DFT results

Ti4NbN5 (I4/mmm) was studied in DFT-r2SCAN, where its volume equals 10 Å³/atom. Within DFT-r2SCAN, NaCo4Al2As2 (P4/mmm) is found to have a volume of 14 Å³/atom. Within r2SCAN+rVV10, Na$_{4}$PtO$_{2}$(OH)$_{2}$ (Cmmm, no. 65) is found to have a volume of 12 Å³/atom. Within DFT-r2SCAN, Be$_{7}$HgPo$_{8}$ (C2, no. 5) is found to have a volume of 27 Å³/atom. Within r2SCAN+rVV10, NaLiMgGeSe$_{4}$ (I$\bar{4}$, no. 82) is found to have a volume of 25 Å³/atom. Within DFT-r2SCAN, Heusler Pd$_{2}$HfSn is found to have a volume of 18 Å³/atom. KLa$_{3}$Hf$_{4}$Sb$_{2}$Te$_{2}$O$_{24}$ (P$\bar{3}$, no. 147) was studied in DFT-r2SCAN, where its volume equals 15 Å³/atom. Within DFT-r2SCAN, TlZnB$_{5}$O$_{10}$ (P2$_{1}$/c, no. 14) is found to have a volume of 9 Å³/atom. Within DFT-r2SCAN, NaAc3CdO6 (R-3c) is found to have a volume of 15 Å³/atom. Within DFT-r2SCAN, LiMg$_{4}$GaF$_{12}$ (I4$_{1}$md, no. 109) is found to have a volume of 11 Å³/atom. BiRuS (Pc, no. 7) was studied in DFT-r2SCAN, where its volume equals 20 Å³/atom. Within DFT-r2SCAN, RaTi4O3N3 (I4/mmm) is found to have a volume of 12 Å³/atom. Rb2Hf5TaN9 (Cm) was studied in DFT-r2SCAN, where its volume equals 15 Å³/atom. LiSbS$_{2}$ (R$\bar{3}$, no. 148) was studied in r2SCAN+D4, where its volume equals 22 Å³/atom. MnPdHg (P2$_{1}$/m, no. 11) was studied in DFT-r2SCAN, where its volume equals 18 Å³/atom. B5 Ba10 Cu1 N12 (P4_2/mnm) was studied in DFT-r2SCAN, where its volume equals 20 Å³/atom.